Simulation summary

Crystal & Space group & Functional & Modulus of rigidity [GPa] & Modulus of elasticity [GPa] & measured \\
\hline
orthorhombic VP₂O₇ & #43 & r2SCAN+U & 40 & 95 & - \\
monoclinic YAsO₃ & #15 & r2SCAN+rVV10 & 46 & 120 & - \\
La2Te3 & Pnma & r2SCAN+rVV10 & 27 & 68 & - \\
orthorhombic Mg₄NiSb & #64 & r2SCAN meta-GGA & 17 & 45 & - \\
monoclinic Ca₂Zr₇O₁₆ & #12 & r2SCAN meta-GGA & 70 & 180 & - \\
orthorhombic SrFe₂OS₂ & #59 & r2SCAN meta-GGA & 32 & 81 & - \\
rhombohedral Nb₃BN & #148 & r2SCAN meta-GGA & 113 & 294 & - \\
monoclinic AlS (aluminum monosulfide) & #12 & r2SCAN meta-GGA & 10 & 26 & - \\
tetragonal W₅Cu₂Al₁₃ & #87 & r2SCAN meta-GGA & 106 & 263 & - \\
rhombohedral CaBi₆S₄ & #166 & r2SCAN meta-GGA & 14 & 36 & - \\
Sr5Al2Sb6 & Pbam & r2SCAN+rVV10 & 27 & 66 & Sr5Al2Sb6 (Pnma): shear modulus 18.9 GPa (speed of sound) \\
CdIn2SnP4 & I-4 & r2SCAN+rVV10 & 32 & 84 & - \\
hexagonal YCu₃Be₂ & #191 & r2SCAN meta-GGA & 54 & 141 & - \\
orthorhombic Ti₂Cu₂B₃ & #63 & r2SCAN meta-GGA & 148 & 358 & - \\
rhombohedral MoO₃ (molybdenum trioxide) & #160 & r2SCAN+rVV10 & 28 & 78 & - \\
monoclinic Zr₄O₅N₂ & #15 & r2SCAN meta-GGA & 68.3 & 174 & - \\